Calculated properties

Crystal; Case; Theory; Remark; Contrib. of named motion to band [%]
β-Si3N4(0001) with 6.0 NH2/nm² and 6.0 NH/nm²; "band of the bend of CH bonded to two C and Hf (mixed with the C-C stretch of CH bonded to two C and Hf; the 2nd highest in wavenumber of 5 such; 3 modes per cell) at the reacting site after the step N-H* + Hf(MeCp)2Me(OMe) → N-Hf(MeCp)2(OMe)* + CH4, 1.5 nm² cell"; r²SCAN+rVV10; the product may have lower forms; 68
OH-covered monoclinic HfO2(-111) (2.3 terminal OH nm⁻², 2.3 bridging OH nm⁻²); "band of the bend of CH bonded to two C and Ru (mixed with the C-C stretch of CH bonded to two C and Ru; the 3rd highest in wavenumber of 4 such; 3 modes per cell) at the reacting site after the step O-H* + Ru(EtCp)(dmpd) → O-Ru(EtCp)* + Hdmpd (dmpd = 2,4-dimethylpentadienyl), 1.3 nm² cell"; r²SCAN+rVV10; the product may have lower forms; 62
(101) surface of α-cristobalite SiO2 with 4.9 Q³ silanols/nm²; "band of the bend of OH bonded to Si (mixed with the Si-O stretch of OH bonded to Si; motion of the slab's own bonds; the 3rd highest in wavenumber of 3 such; one mode per cell) at the reacting site after the step Hf-O-H* + ZnEt2 → Hf-O-ZnEt* + C2H6 (earlier: HfCl4 binds at O-H and loses Cl as HCl, then H2O replaces the grafted group's Cl with OH, releasing HCl (three times)), 1.6 nm² cell"; r²SCAN+rVV10; the product may have lower forms; 62